Q: What does r²SCAN give for a Ga atom (bonded to 4 O; 3.14 Å from the defect) at interstitial H (charge -1; as H on metal; nearest metals Ga at 1.6 Å, Ga at 2.1 Å, Ga at 3.0 Å, Ga at 3.1 Å and Zn at 3.3 Å) in gallium zinc oxide (amorphous, 5 Ga per 1 Zn) (remark: not checked against measurements; a learned potential made the glass; usually not the lowest form at this charge; includes a lasting rearrangement of the glass; without the cell's charged background, about 0.2 eV higher per unit of positive charge; with the core hole its sign may differ)?
A: The ΔE_B(Ga 1s, initial state) with respect to the pristine-film Ga average is -0.11 eV and the initial-state ΔBE(Ga 1s) vs. the same atom without the defect is -0.04 eV.

Q: What does r²SCAN give for a Ga atom (bonded to 4 O; 3.48 Å from the defect) at interstitial H (charge -1; as a hydroxyl; nearest metals Ga at 2.6 Å, Ga at 2.6 Å, Zn at 3.1 Å, Zn at 3.1 Å and Zn at 3.2 Å) in amorphous InGaZnO4 (cooled at 3 K/ps) (remark: not checked against measurements; a learned potential made the glass; metals trap two of the electrons, and in HSE06 such forms are almost never as stable as charge +1; includes a lasting rearrangement of the glass; without the cell's charged background, about 0.2 eV higher per unit of positive charge; with the core hole its sign may differ)?
A: The ΔE_B(Ga 1s, initial state) with respect to the pristine-film Ga average is -0.17 eV and the initial-state ΔBE(Ga 1s) vs. the same atom without the defect is 0.02 eV.

Q: What does r²SCAN give for a Ga atom (neighbours O at 1.91, 1.93, 2.00 and 2.10 Å; H at 1.57 Å; nearest metal Ga at 3.09 Å; 1.57 Å from the defect) at an O vacancy holding one H (charge -1; as H on metal; the missing O was bonded to 1 In and 2 Ga; nearest metals Ga at 1.9 Å, In at 2.0 Å, Ga at 2.4 Å, Ga at 3.4 Å and Ga at 3.6 Å) in amorphous In-Ga oxide (In:Ga = 1:5) (remark: not checked against measurements; a learned potential made the glass; metals trap two of the electrons, and in HSE06 such forms are almost never as stable as charge +1; without the cell's charged background, about 0.2 eV higher per unit of positive charge; with the core hole its sign may differ)?
A: The ΔE_B(Ga 1s, initial state) with respect to the pristine-film Ga average is 0.03 eV and the initial-state ΔBE(Ga 1s) vs. the same atom without the defect is 0.01 eV.

Task: estimate the r²SCAN result for a Ga atom (bonded to 4 O; 2.88 Å from the defect) at interstitial H (charge -1; as H on metal; nearest metals Ga at 1.6 Å, Ga at 1.9 Å, Ga at 2.8 Å, Ga at 2.9 Å and Ga at 2.9 Å) in non-crystalline Ga2O3 (remark: not checked against measurements; a learned potential made the glass; usually not the lowest form at this charge; without the cell's charged background, about 0.2 eV higher per unit of positive charge; with the core hole its sign may differ).
Answer: ΔE_B(Ga 1s, initial state) with respect to the pristine-film Ga average 0.06 eV and initial-state ΔBE(Ga 1s) vs. the same atom without the defect -0.26 eV

Q: What does r²SCAN give for a Ga atom (bonded to 4 O; 2.42 Å from the defect) at interstitial H (charge -1; as a hydroxyl; nearest metals Ga at 2.4 Å, Ga at 2.5 Å, In at 2.7 Å, Ga at 2.8 Å and In at 3.0 Å) in amorphous In-Ga oxide (In:Ga = 3:1) (remark: not checked against measurements; a learned potential made the glass; it may ionize in a larger cell; metals trap two of the electrons, and in HSE06 such forms are almost never as stable as charge +1; includes a lasting rearrangement of the glass; without the cell's charged background, about 0.2 eV higher per unit of positive charge; with the core hole its sign may differ)?
A: The ΔE_B(Ga 1s, initial state) with respect to the pristine-film Ga average is -0.01 eV and the initial-state ΔBE(Ga 1s) vs. the same atom without the defect is 0.20 eV.

Task: estimate the r²SCAN result for a Ga atom (bonded to 4 O; 3.60 Å from the defect) at an O vacancy holding one H (charge +1; as H on metal; the missing O was bonded to 3 Ga; nearest metals Ga at 1.8 Å, Ga at 2.0 Å, Ga at 2.1 Å, Ga at 2.8 Å and Ga at 3.4 Å) in amorphous mixed oxide of indium, gallium and zinc in the atomic proportions 1:4:1 (remark: not checked against measurements; a learned potential made the glass; without the cell's charged background, about 0.2 eV higher per unit of positive charge; with the core hole its sign may differ).
Answer: ΔE_B(Ga 1s, initial state) with respect to the pristine-film Ga average 0.56 eV and initial-state ΔBE(Ga 1s) vs. the same atom without the defect 0.05 eV

Task: estimate the r²SCAN result for a Ga atom (bonded to 5 O; 3.71 Å from the defect) at interstitial H (charge -1; as a hydroxyl; nearest metals Ga at 2.4 Å, Ga at 2.5 Å, Zn at 2.5 Å, Ga at 2.7 Å and Ga at 2.9 Å) in gallium zinc oxide (amorphous, 1 Ga per 1 Zn) (remark: not checked against measurements; a learned potential made the glass; metals trap two of the electrons, and in HSE06 such forms are almost never as stable as charge +1; includes a lasting rearrangement of the glass; without the cell's charged background, about 0.2 eV higher per unit of positive charge; with the core hole its sign may differ).
Answer: ΔE_B(Ga 1s, initial state) with respect to the pristine-film Ga average -0.53 eV and initial-state ΔBE(Ga 1s) vs. the same atom without the defect 0.00 eV

Task: estimate the r²SCAN result for a Ga atom (bonded to 4 O; 2.81 Å from the defect) at interstitial H (charge +1; as a hydroxyl; nearest metals Zn at 2.4 Å, Zn at 2.5 Å, Zn at 2.5 Å, Zn at 2.6 Å and Ga at 2.8 Å) in amorphous In-Ga-Zn oxide (In:Ga:Zn = 1:3:6) (remark: not checked against measurements; a learned potential made the glass; without the cell's charged background, about 0.2 eV higher per unit of positive charge; with the core hole its sign may differ).
Answer: ΔE_B(Ga 1s, initial state) with respect to the pristine-film Ga average 0.13 eV and initial-state ΔBE(Ga 1s) vs. the same atom without the defect 0.13 eV

Q: What does r²SCAN give for a Ga atom (bonded to 4 O; 2.99 Å from the defect) at interstitial H (charge +1; as a hydroxyl; nearest metals Zn at 2.5 Å, In at 2.7 Å, Zn at 2.8 Å, Ga at 3.0 Å and Zn at 3.0 Å) in amorphous In-Ga-Zn oxide (In:Ga:Zn = 1:3:2) (remark: not checked against measurements; a learned potential made the glass; without the cell's charged background, about 0.2 eV higher per unit of positive charge; with the core hole its sign may differ)?
A: The ΔE_B(Ga 1s, initial state) with respect to the pristine-film Ga average is -0.03 eV and the initial-state ΔBE(Ga 1s) vs. the same atom without the defect is 0.07 eV.

Q: What does r²SCAN give for a Ga atom (bonded to 4 O; 3.24 Å from the defect) at interstitial H (charge -1; as H on metal; nearest metals Ga at 1.7 Å, Ga at 1.8 Å, Ga at 3.2 Å, Ga at 3.3 Å and Ga at 3.6 Å) in gallium zinc oxide (amorphous, 2 Ga per 1 Zn) (remark: not checked against measurements; a learned potential made the glass; usually not the lowest form at this charge; includes a lasting rearrangement of the glass; without the cell's charged background, about 0.2 eV higher per unit of positive charge; with the core hole its sign may differ)?
A: The ΔE_B(Ga 1s, initial state) with respect to the pristine-film Ga average is -0.42 eV and the initial-state ΔBE(Ga 1s) vs. the same atom without the defect is -0.11 eV.

Task: estimate the r²SCAN result for a Ga atom (bonded to 4 O; 3.46 Å from the defect) at an O vacancy (charge 0; the missing O was bonded to 1 In, 1 Ga and 1 Zn; nearest metals In at 1.4 Å, Zn at 1.9 Å, Zn at 2.7 Å, Ga at 3.1 Å and In at 3.4 Å) in amorphous In-Ga-Zn oxide (In:Ga:Zn = 4:2:3) (remark: not checked against measurements; a learned potential made the glass; with the core hole its sign may differ).
Answer: ΔE_B(Ga 1s, initial state) with respect to the pristine-film Ga average 0.04 eV and initial-state ΔBE(Ga 1s) vs. the same atom without the defect -0.05 eV

Task: estimate the r²SCAN result for a Ga atom (bonded to 5 O; 3.97 Å from the defect) at an O vacancy holding one H (charge -1; as H on metal; the missing O was bonded to 3 In and 1 Zn; nearest metals Ga at 1.6 Å, In at 1.7 Å, In at 2.4 Å, Zn at 3.0 Å and In at 3.6 Å) in amorphous mixed oxide of indium, gallium and zinc in the atomic proportions 2:1:1 (remark: not checked against measurements; a learned potential made the glass; metals trap two of the electrons, and in HSE06 such forms are almost never as stable as charge +1; without the cell's charged background, about 0.2 eV higher per unit of positive charge; with the core hole its sign may differ).
Answer: ΔE_B(Ga 1s, initial state) with respect to the pristine-film Ga average 0.22 eV and initial-state ΔBE(Ga 1s) vs. the same atom without the defect 0.00 eV

Q: What does r²SCAN give for a Ga atom (bonded to 5 O; 3.45 Å from the defect) at an O vacancy (charge 0; the missing O was bonded to 1 In and 2 Ga; nearest metals Ga at 1.4 Å, In at 1.7 Å, Ga at 2.9 Å, Zn at 3.3 Å and Ga at 3.4 Å) in amorphous mixed oxide of indium, gallium and zinc in the atomic proportions 1:2:1 (remark: not checked against measurements; a learned potential made the glass; with the core hole its sign may differ)?
A: The ΔE_B(Ga 1s, initial state) with respect to the pristine-film Ga average is -0.01 eV and the initial-state ΔBE(Ga 1s) vs. the same atom without the defect is -0.12 eV.

Q: What does r²SCAN give for a Ga atom (bonded to 4 O; 2.65 Å from the defect) at interstitial H (charge -1; as H on metal; nearest metals In at 1.7 Å, In at 2.0 Å, Ga at 2.6 Å, Ga at 2.7 Å and Ga at 3.5 Å) in amorphous mixed oxide of indium, gallium and zinc in the atomic proportions 3:2:1 (remark: not checked against measurements; a learned potential made the glass; usually not the lowest form at this charge; without the cell's charged background, about 0.2 eV higher per unit of positive charge; with the core hole its sign may differ)?
A: The ΔE_B(Ga 1s, initial state) with respect to the pristine-film Ga average is 0.33 eV and the initial-state ΔBE(Ga 1s) vs. the same atom without the defect is 0.16 eV.

Task: estimate the r²SCAN result for a Ga atom (bonded to 4 O; 3.64 Å from the defect) at an O vacancy (charge 0; the missing O was bonded to 2 In, 1 Ga and 1 Zn; nearest metals In at 1.9 Å, In at 2.2 Å, Ga at 2.4 Å, Zn at 3.0 Å and Zn at 3.4 Å) in amorphous mixed oxide of indium, gallium and zinc in the atomic proportions 2:1:3 (remark: not checked against measurements; a learned potential made the glass; includes a lasting rearrangement of the glass; with the core hole its sign may differ).
Answer: ΔE_B(Ga 1s, initial state) with respect to the pristine-film Ga average -0.03 eV and initial-state ΔBE(Ga 1s) vs. the same atom without the defect 0.10 eV